transition-state theory on r2SCAN+rVV10 gives the reaction O-H* + Hf(NO3)4 → O-Hf(NO3)3* + HNO3 at a full inhibitor layer of (dimethylamino)trimethylsilane (bound by SiMe3(NMe2) + H* → SiC3H9* + C2H7N; 2.8 per nm²) on amorphous SiO2 with 4.1 OH/nm² (1.45 nm² cell, gas at 10 Pa) (remark: not checked against measurements; one patch of a glass that a learned potential made; the slab has a lower form; with estimated vibrations) a log10 of the first-order pre-exponential factor for reaction of the adsorbed species in s⁻¹ at 250 °C of 11.5 and a log10 of the first-order rate constant for reaction of the adsorbed species, in s⁻¹, at 250 °C of -9.1. transition-state theory on r2SCAN+rVV10 gives the reaction TiCl4 → TiCl3* + Cl* at a full inhibitor layer of butanethiol (bound by BuSH → C4H9S* + ½ H2; 5.7 per nm²), less one molecule per cell, on bare Ru(0001) slab (1.57 nm² cell, gas at 10 Pa) (remark: not checked against measurements; each molecule is taken to wait as the bound ion; from a constrained structure, not a true saddle; the adsorbed precursor is ionized, so this holds only at about one per cell; the inhibitors move aside, over an unknown barrier; the top may be a constrained point on the way into the layer; with estimated vibrations) a log10 of the first-order pre-exponential factor for reaction of the adsorbed species in s⁻¹ at 250 °C of 12.1 and a log10 of the first-order rate constant for reaction of the adsorbed species, in s⁻¹, at 250 °C of 2.2. transition-state theory on r2SCAN+rVV10 gives the reaction HfCp(OMe)3 → Hf(OMe)3* + C5H5* (HfCp(OMe)3 = (cyclopentadienyl)trimethoxohafnium) on bare W(110) (1.13 nm² cell, gas at 10 Pa) (remark: this method missed its lab check on sticking probabilities; with estimated vibrations) a log10 of the first-order pre-exponential factor for reaction of the adsorbed species in s⁻¹ at 250 °C of 13.1 and a log10 of the first-order rate constant for reaction of the adsorbed species, in s⁻¹, at 250 °C of -0.1.